First-principles data

CH2N(CH2)CHC adsorbed on Ni-terminated δ-Ni2Si(100) (axes b < a < c) was studied in rev-vdW-DF2, where its shortest interfacial C–Si bond, adsorbate C to surface Si equals 1.79 Å, its shortest interfacial C–Ni bond, adsorbate C to surface Ni equals 1.92 Å, its carbon–carbon bond length in the adsorbate equals 1.36 Å and its maximum C–N bond distance in the adsorbate equals 1.42 Å.
CH$_2$NCH adsorbed on tetragonal MoSi$_2$(110) with mixed Mo/Si termination was studied in rev-vdW-DF2, where its shortest interfacial C–Si bond, adsorbate C to surface Si equals 1.86 Å, its shortest interfacial C–Mo bond, adsorbate C to surface Mo equals 2.25 Å, its shortest interfacial N–Si bond, adsorbate N to surface Si equals 1.79 Å, its shortest interfacial N–Mo bond, adsorbate N to surface Mo equals 2.33 Å, its maximum C–H bond distance in the adsorbate equals 1.10 Å and its maximum C–N bond distance in the adsorbate equals 1.48 Å.
Within r2SCAN+rVV10, acetylacetone (enol) adsorbed on bare β-Si3N4(0001) (coverage 0.67 per nm², intact) (remark: the surface is metastable, as it has a lower form; at best metastable, as a reacted form is lower in r2SCAN+rVV10) is found to have a closest bonding distance of adsorbate C to surface Si of 2.00 Å, a closest bonding distance of adsorbate O to surface Si of 1.70 Å and a closest bonding distance of adsorbate C to surface N of 1.44 Å.
Within rev-vdW-DF2, atomic C adsorbed on Si-terminated NbSi2(10-12) is found to have a shortest interfacial C–Si bond, adsorbate C to surface Si of 1.86 Å and a shortest interfacial C–Nb bond, adsorbate C to surface Nb of 2.41 Å.
chd adsorbed on Si-terminated C49-TiSi2(021) (axes a < c < b) (chd: 1,3-cyclohexadiene) was studied in rev-vdW-DF2, where its shortest interfacial C–Si bond, adsorbate C to surface Si equals 1.97 Å and its d$_{max}$(C-C) within the adsorbate equals 1.55 Å.
CH$_2$C/TiSi(210) (Si termination, lattice parameters b < c < a) was studied in rev-vdW-DF2, where its shortest interfacial C–Si bond, adsorbate C to surface Si equals 1.91 Å, its shortest interfacial C–Ti bond, adsorbate C to surface Ti equals 2.06 Å, its carbon–carbon bond length in the adsorbate equals 1.38 Å and its maximum C–H bond distance in the adsorbate equals 1.10 Å.
Within rev-vdW-DF2, CHCC on Ni/Si-terminated NiSi(111) is found to have a shortest interfacial C–Si bond, adsorbate C to surface Si of 1.85 Å, a shortest interfacial C–Ni bond, adsorbate C to surface Ni of 2.07 Å, a d$_{max}$(C-C) within the adsorbate of 1.49 Å and a C-H bond length of the adsorbed species of 1.10 Å.
Within r2SCAN+rVV10, benzene adsorbed on bare Si(100), with buckled dimers (p(2×2)) (coverage 0.85 per nm², intact) is found to have a closest bonding distance of adsorbate C to surface Si of 1.96 Å, a largest Δd(C-C) on adsorption of 0.186 Å and a largest C-H bond length change upon adsorption of 0.011 Å.
SiCl3CH2CHCH2 adsorbed on Si-terminated PtSi(011) (axes b < a < c) was studied in rev-vdW-DF2, where its shortest interfacial C–Si bond, adsorbate C to surface Si equals 1.94 Å, its d$_{max}$(C-C) within the adsorbate equals 1.57 Å, its C-Si bond length of the adsorbed species equals 1.86 Å and its maximum Si–Cl bond distance in the adsorbate equals 2.06 Å.
CHCHCC adsorbed on the Si-terminated CoSi$_2$(111) surface was studied in rev-vdW-DF2, where its shortest interfacial C–Si bond, adsorbate C to surface Si equals 1.79 Å, its shortest interfacial C–Co bond, adsorbate C to surface Co equals 1.92 Å, its d$_{max}$(C-C) within the adsorbate equals 1.49 Å and its C-H bond length of the adsorbed species equals 1.09 Å.
1,3-dimethylimidazol-2-ylidene adsorbed on Si0.5Ge0.5(100)-(2×1), with one H on each dimer atom (coverage 0.82 per nm², intact) was studied in r2SCAN+rVV10 (remark: one random arrangement of the alloy; at best metastable, as a reacted form is lower in r2SCAN+rVV10; a bond of the surface opens), where its closest bonding distance of adsorbate C to surface Si equals 1.92 Å and its largest C-N bond length change upon adsorption equals -0.013 Å.
Within rev-vdW-DF2, CCCC adsorbed on RhSi(011) (MnP type, b < a < c setting) with Si termination is found to have a shortest interfacial C–Si bond, adsorbate C to surface Si of 1.83 Å, a shortest interfacial C–Rh bond, adsorbate C to surface Rh of 2.41 Å and a d$_{max}$(C-C) within the adsorbate of 1.34 Å.